First-principles data

ceria (CeO2) [Fm-3m, No. 225], Ti dopant on a Ce site by HSE06 hybrid DFT -> distance from the Ti atom to its nearest neighbour, O (charge 0) 1.89 Å, displacement of the Ti atom from the lattice site (charge 0) 0.00 Å
amorphous Si3N4 with 4.3 NH2 and 4.3 NH per nm², carrying the product of Ru(dmbd)(CO)3 → Ru(dmbd)(CO)2* + CO, reaction Ru(dmbd)(CO)2* + H2 → RuH(CO)2(dmbd·H)*, 1.16 nm² cell by ωB97M-V//r²SCAN+rVV10 (remark: not checked against measurements; its edge-sharing tetrahedra may be unusually reactive; one patch of a glass that a learned potential made; the slab has a lower form) -> reaction energy (from the separated reactants to the adsorbed products) 0.03 eV
S substituting for Al at the Σ3 (112)[1-10] symmetric tilt grain boundary in L1_2 Al3Sc, one solute atom per 1.64 nm² by r2SCAN meta-GGA (remark: not checked against measurements) -> segregation energy from a substitutional site in bulk Al3Sc (negative if bound) (most stable site) -1.53 eV
gas-phase dissociation SbH(NHMe)2 → Sb(NHMe)2 + H by r²SCAN-D4//ωB97X-D3(BJ) (remark: not checked against measurements) -> bond dissociation energy at 0 K 2.64 eV
reaction MoCl2* + H* → MoCl* + HCl* on Mo/Si-terminated tetragonal MoSi2(110) by rev-vdW-DF2 (remark: this method puts whole depositions too far uphill) -> reaction energy (each species adsorbed separately) 1.75 eV
C adatom on Ru(0001) precovered with 5.9 CO per nm², 1.02 nm² cell by r²SCAN+rVV10//rev-vdW-DF2 (remark: the same calculation in rev-vdW-DF2 missed its lab check on clean surfaces) -> formation energy (against CH4(g) and H2(g)) 1.29 eV, change in adsorption energy from the clean surface (positive if weaker) 0.16 eV
atomic F adsorbed on hydroxylated MgO(111), with 13.1 bridging OH per nm², coverage 1.09 per nm² by r²SCAN+rVV10 (remark: a self-trapped state could be lower; the gap nearly closes, so it's sensitive to the cell and method; at best metastable, as a reacted form is lower in r2SCAN+rVV10) -> shortest hydrogen bond (O-H···F, from the surface's H to the acceptor) 1.62 Å
anatase-phase TiO2 with 1 Ca substituted for Ti and 1 O atom removed in a cell of 12 formula units, lowest arrangement found, stress-free, space group Cm, the ideal anatase cell's axes a ≤ b by DFT (PBEsol) (remark: the same calculation in PBEsol on the r2SCAN+rVV10 structure missed its lab check) -> optical permittivity along a 5.90, optical permittivity along b 6.18, optical permittivity along c 5.78
a-InGaZnO (In:Ga:Zn = 5:1:3), O atom (of a hydroxyl; neighbours Zn at 2.04 Å (which has 5 O), In at 2.13 Å (6 O), In at 2.47 Å (4 O); H at 0.985 Å; 0.98 Å from the defect) at interstitial H (charge -1; as a hydroxyl; nearest metals Zn at 2.4 Å, In at 2.5 Å, In at 2.6 Å, In at 2.9 Å and In at 3.1 Å) by HSE06 ΔSCF on r²SCAN geometries (remark: a learned potential made the glass; it may ionize in a larger cell; metals trap two of the electrons, and in HSE06 such forms are almost never as stable as charge +1; includes a lasting rearrangement of the glass; without the cell's charged background, about 0.2 eV higher per unit of positive charge) -> core-level O 1s binding-energy shift (relative to its element's mean in the defect-free film) 1.14 eV
O on Sb's site in free-standing monolayer antimonene (buckled honeycomb) by rev-vdW-DF2 (remark: depends on the cell's size; not checked against measurements) -> formation energy when neutral (from O2 gas and solid Sb) -0.71 eV, formation energy when neutral (with Sb from the monolayer itself and the rest from the elements) -0.51 eV
amorphous InGaZnO4 (cooled at 3 K/ps), O atom (bonded to 1 In and 2 Ga; 2.91 Å from the defect) at interstitial H (charge -1; as H on metal; nearest metals Zn at 1.6 Å, Zn at 1.8 Å, Ga at 2.8 Å, Ga at 3.0 Å and In at 3.1 Å) by HSE06 on r²SCAN geometries (remark: such values missed their lab check; a learned potential made the glass; usually not the lowest form at this charge) -> quadrupole coupling C_Q of ¹⁷O 4.14 MHz
bare W(110), reaction MoO2Cl2 → MoOCl2* + O* at a full inhibitor layer of pyridine (bound by pyridine → C5H4N* + ½ H2; 4.7 per nm²), 1.48 nm² cell, gas at 10 Pa by transition-state theory on optB88-vdW//r²SCAN+rVV10 (remark: not checked against measurements; from a constrained structure, not a true saddle; the inhibitors move aside, over an unknown barrier; the rate leaves out the wait in a deeper state, so may be far too fast; the top may be a constrained point on the way into the layer; with estimated vibrations) -> log10 of the reverse rate constant in s⁻¹ (400 °C) 7.4
O vacancy in amorphous In–Ga–O with a cation ratio In:Ga of 1:5, 180-atom sample no. 4, Fermi level at the conduction band minimum, against ½O2 by HSE06 (relaxed in HSE06) (remark: a learned potential made the glass; not checked against measurements) -> formation energy at the most stable site (charge 0) 2.63 eV
Ni(CH2CHCH2)Cp adsorbed on Si-terminated NiSi2(111) by detailed balance with unit sticking on optB88-vdW//rev-vdW-DF2 (remark: the same calculation in rev-vdW-DF2 missed its lab check on binding energies) -> log10 of the desorption rate constant in s⁻¹ (200 °C) -0.7, log10 of the desorption rate constant in s⁻¹ (300 °C) 2.6, log10 of the desorption rate constant in s⁻¹ (400 °C) 4.8
a-InGaZnO (In:Ga:Zn = 1:3:2), Zn atom (neighbours O at 1.96, 2.00 and 2.03 Å; H at 1.66 Å; nearest metal Zn at 3.04 Å; 1.66 Å from the defect) at interstitial H (charge -1; as H on metal; nearest metals Zn at 1.7 Å, Zn at 1.7 Å, Ga at 2.8 Å, Ga at 3.0 Å and Ga at 3.4 Å) by r²SCAN ΔSCF (remark: not checked against measurements; a learned potential made the glass; usually not the lowest form at this charge; without the cell's charged background, about 0.2 eV higher per unit of positive charge) -> core-level Zn 2p binding-energy shift (relative to its element's mean in the defect-free film) 0.27 eV
clean TiN(100) surface, reaction [C4H7O]* + Ru(EtCp)(dmpd) → dmpd* + [C4H7O]Ru(EtCp)* (Ru(EtCp)(dmpd) = (2,4-dimethylpentadienyl)(ethylcyclopentadienyl)ruthenium) at a full inhibitor layer of butanal (bound by butanal → C4H7O* + ½ H2; 5.6 per nm²), 1.78 nm² cell by optB88-vdW//r²SCAN+rVV10 (remark: not checked against measurements; from a constrained structure, not a true saddle) -> transition-state energy (relative to the separated reactants) 5.38 eV, activation barrier (from the adsorbed state) 6.23 eV
one Nb atom on defect-free freestanding single-layer 1H-WSe2 by r²SCAN+rVV10 (remark: not checked against measurements; assumes that the spin changes freely; a lower state that displaces an atom of the sheet isn't counted) -> barrier to pass through the sheet from its deepest site 1.30 eV
single gas-phase pair of neutral Y and Bi atoms, lowest electronic state found, relative to the separate atoms by scalar-relativistic ωB97M-V (remark: not checked against measurements) -> interaction energy (0.35 Å apart) 10899.7 eV, interaction energy (0.4 Å apart) 7515.1 eV, interaction energy (0.45 Å apart) 5270.8 eV, interaction energy (0.5 Å apart) 3779.8 eV, interaction energy (0.6 Å apart) 2091.9 eV, interaction energy (0.7 Å apart) 1236.1 eV
H-covered Ge(110), reaction SiH2(g) + H* → SiH3* (insertion in a surface bond) at a surface Ge atom, 1.36 nm² cell by ωB97M-V//r²SCAN+rVV10 (remark: not checked against measurements; a structure isn't fully relaxed) -> reaction energy (from the separated reactants to the product) -2.76 eV
a free-standing (110) film of 8 cation layers cut from polar orthorhombic (Pca21) HfO2, polar axis c, with 1 × (3 O replaced by 2 N) on each face per 36 Å² cell by HSE06 on r²SCAN+rVV10 geometries (remark: this method missed its lab check; the k-mesh can miss a band edge) -> ionisation energy (from the bulk band edge, mean of both faces) 6.75 eV
gas-phase ion-pair formation e⁻ + Et2S → CH3CH2SCH2⁺ + CH3⁻ + e⁻, parent molecule: diethyl sulfide by PBE0-D3(BJ)//ωB97X-D3(BJ) (remark: not checked against measurements) -> thermochemical threshold energy at 0 K 10.35 eV
a-SiC:H with 42 at.% H (modeled as Si40C44H60), reaction Si-Si + HCl → Si-Cl + H-Si of one molecule with one Si-Si bond, at one 2.39 Å bond picked as typical, with the attacked Si bonded to 2 C and 2 Si, and the leaving Si to 1 H, 2 C and 1 Si at angles of 98°, 116° and 116° to the bond by r²SCAN+rVV10 (remark: barely checked against measurements; the glass is a bond-switching model; probably about 0.2 eV too low, to judge by coupled cluster on molecules) -> transition-state energy (relative to the free gas and the empty glass) 1.24 eV, activation barrier (from the molecule's lowest state beside the bond) 1.05 eV
fluorinated α-Al2O3(0001), with 10.2 F per nm², reaction Al* + 3 F* + 2 SiI4(g) → Al vacancy + AlFI2(g) + 2 SiFI3(g) at a top Al atom (originally bonded to 3 F and 3 O), in a rebuilt form of the surface, 1.37 nm² cell by HSE06-D3(BJ)//r²SCAN+rVV10 (remark: r2SCAN+rVV10 missed its lab check on which materials etch; the starting site has a lower form; the surface has many rebuilt forms, and lower ones may exist) -> overall reaction energy per atom removed 4.20 eV
gaseous Al(PH3), name: (phosphine)aluminium by ωB97M-V//ωB97X-D3(BJ) (remark: not checked against measurements) -> vertical ionization energy 5.36 eV, adiabatic ionization energy 5.17 eV, vertical electron affinity 0.18 eV, adiabatic electron affinity 0.32 eV, anion vertical detachment energy 0.44 eV